FeCs4O2I2 (space group Immm, No. 71) / r²SCAN+rVV10 / volume 40.0 Å³ per atom
Ni4Li3F18 (space group P321, No. 150) / r²SCAN+U / density 3.80 g/cm³ / energy above competing phases 66 meV/atom / states at Fermi level 0.51 per eV per atom
W3NbO8 (space group P1, No. 1) / DFT-r2SCAN / volume 11.3 Å³ per atom
InCoLi2O4 (space group P2/c, No. 13) / r²SCAN+U / density 5.53 g/cm³ / energy above competing phases 55 meV/atom
Pb2CaTeO6 (space group R-3, No. 148) / DFT-r2SCAN / electronic permittivity by r2SCAN 4.84
ScVH4 (space group I41/amd) / DFT-r2SCAN / volume 7.7 Å³ per atom
LiMgP (space group P42/mmc) / r²SCANh / volume 17.8 Å³ per atom
TlRbS2 (space group I-4m2, No. 119) / r²SCAN+rVV10 / energy of formation -0.78 eV per atom